Calculated properties

crystal	symmetry	case	theory	remark	result
Ag2In	Cm	+2.4% biaxial strain parallel to (001)	LDA	doubtful	energy relative to the unstrained cell -19.48 meV/atom; mean in-plane stress, positive in tension -0.189 GPa
moly disulfide (MoS2)	-	2D sheet, in-plane strain: +2.4%, biaxial	PBEsol	-	energy relative to the unstrained cell 16.41 meV/atom; mean in-plane stress, positive in tension 3.823 N/m
BST 50/50 (BaSrTi2O6)	Amm2	uniaxial [001] strain of -1.5%	PBE	-	energy relative to the unstrained cell 0.614 meV/atom; uniaxial stress, positive in tension -0.876 GPa
LaY	P-6m2	+3.6% equibiaxial strain in (0001), other strain components zero	PBE	doubtful	energy relative to the unstrained cell 22.17 meV/atom
GaAl2As3	I-4m2	+1% uniaxial strain along [001]	PET-MAD-S 1.6 (machine-learned potential)	-	energy relative to the unstrained cell 0.521 meV/atom; uniaxial stress, positive in tension 0.731 GPa
Ta2W3	Fmmm	uniaxial [100] strain of +1%	PET-OMat-S (machine-learned potential)	-	energy relative to the unstrained cell 1.395 meV/atom; uniaxial stress, positive in tension 2.648 GPa
lonsdaleite germanium	-	uniaxial [11-20] strain of -0.75%	PET-OMAD-S (machine-learned potential)	-	energy relative to the unstrained cell 0.482 meV/atom; uniaxial stress, positive in tension -0.887 GPa
In5GaAsP2Sb3	Pm	+1.8% shear strain between [010] and [001]	PBEsol	-	energy relative to the unstrained cell 0.622 meV/atom; shear stress 0.378 GPa
ordered W0.5Mo0.5	Cmmm	+1.5% biaxial strain parallel to (010)	LDA	doubtful	energy relative to the unstrained cell 10.62 meV/atom
Al2GaP3	Cc	+3% biaxial strain parallel to (001)	PET-MAD-S 1.6 (machine-learned potential)	-	energy relative to the unstrained cell 19.52 meV/atom; mean in-plane stress, positive in tension 4.935 GPa
infinite-layer CaCoO2	P4/mmm	uniaxial [100] strain of +1.6%	BLYP+U	doubtful: it includes the strain energy of another functional's geometry	energy relative to the unstrained cell -2.165 meV/atom
Nb4C3Si MAX phase	-	uniaxial [0001] strain of -2%	SevenNet-0 (machine-learned potential)	-	energy relative to the unstrained cell 2.841 meV/atom; uniaxial stress, positive in tension -3.643 GPa
antifluorite dimagnesium plumbide	-	+0.75% biaxial strain parallel to (001)	PBE	-	energy relative to the unstrained cell 0.605 meV/atom; mean in-plane stress, positive in tension 0.439 GPa
MgZnHf2O6	R3	-2.4% equibiaxial strain in (0001), other strain components zero	PBEsol	-	energy relative to the unstrained cell 20.55 meV/atom; mean in-plane stress, positive in tension -12.24 GPa
high quartz (silicon(IV) oxide)	-	-0.8% biaxial strain parallel to (0001)	PET-MAD-S 1.6 (machine-learned potential)	-	energy relative to the unstrained cell 0.777 meV/atom; mean in-plane stress, positive in tension -1.137 GPa
BaTiO3	Amm2	+3% uniaxial strain along [010]	rigid-ion Morse (force field)	doubtful	energy relative to the unstrained cell 7.658 meV/atom; uniaxial stress, positive in tension 6.295 GPa
Ge2BiSbTe5	R3m	+4.5% shear strain between [11-20] and [0001]	optB88-vdW	-	energy relative to the unstrained cell 1.770 meV/atom; shear stress 0.299 GPa
Ga2AlP3	I-4m2	+1% uniaxial strain along [100], other dimensions held	MACE-MPA-0 (machine-learned potential)	-	energy relative to the unstrained cell 0.974 meV/atom; uniaxial stress, positive in tension 1.482 GPa
vacancy-ordered double perovskite cesium hexaiodotellurate(IV)	-	uniaxial [111] strain of +1%	PBEsol	-	energy relative to the unstrained cell 0.234 meV/atom; uniaxial stress, positive in tension 0.180 GPa
BaCeNCl3	Ima2	+3.6% equibiaxial strain in (001), other strain components zero	PET-OMat-S (machine-learned potential)	-	energy relative to the unstrained cell 9.830 meV/atom; mean in-plane stress, positive in tension 1.306 GPa
SrAg2Si2	I4/mmm	+2% equibiaxial strain in (001), other strain components zero	PET-OMAD-S (machine-learned potential)	-	energy relative to the unstrained cell 7.556 meV/atom; mean in-plane stress, positive in tension 3.002 GPa
BeBrCl	Ima2	uniaxial [001] strain of -2%	PBE+D3(BJ)	-	energy relative to the unstrained cell 0.367 meV/atom; uniaxial stress, positive in tension -0.202 GPa
MnFeTe2	P-3m1	-0.5% uniaxial strain along [0001]	CHGNet 0.3.0 (machine-learned potential)	-	energy relative to the unstrained cell 0.072 meV/atom; uniaxial stress, positive in tension -0.251 GPa
In6Se5S	-	2D sheet, ε = +2% along the shortest lattice translation, zero transverse strain	PBEsol	-	energy relative to the unstrained cell 2.297 meV/atom; uniaxial stress, positive in tension 1.057 N/m
In3GaSbAs3	Pmm2	+2% equibiaxial strain in (001), other strain components zero	r2SCAN	-	energy relative to the unstrained cell 8.323 meV/atom; mean in-plane stress, positive in tension 2.277 GPa
zinc-blende AlAs	F-43m	-1% biaxial strain in the (111) plane	PBEsol	-	energy relative to the unstrained cell 2.317 meV/atom; mean in-plane stress, positive in tension -1.624 GPa
Ge2STe	Cm	-0.75% biaxial strain in the (100) plane	MACE-MPA-0 (machine-learned potential)	-	energy relative to the unstrained cell 0.589 meV/atom; mean in-plane stress, positive in tension -0.500 GPa
NiSc	Pm-3m	-1.5% biaxial strain parallel to (001)	PBEsol	doubtful	energy relative to the unstrained cell 4.839 meV/atom
K2AgFeF6	Fm-3m	uniaxial [111] strain of +1%	CHGNet 0.3.0 (machine-learned potential)	not the ground state	energy relative to the unstrained cell 0.018 meV/atom; uniaxial stress, positive in tension 0.063 GPa
Sn3GeO8	Immm	+1.5% biaxial strain in the (100) plane, other dimensions held	rigid-ion Morse (force field)	-	energy relative to the unstrained cell 7.745 meV/atom; mean in-plane stress, positive in tension 7.034 GPa
B2PN	-	2D sheet, in-plane strain: -3%, biaxial	WC	-	energy relative to the unstrained cell 53.76 meV/atom; mean in-plane stress, positive in tension -8.635 N/m
CdZn2O3	Imm2	+0.75% biaxial strain parallel to (100)	PBE+D4	-	energy relative to the unstrained cell 0.811 meV/atom; mean in-plane stress, positive in tension 1.361 GPa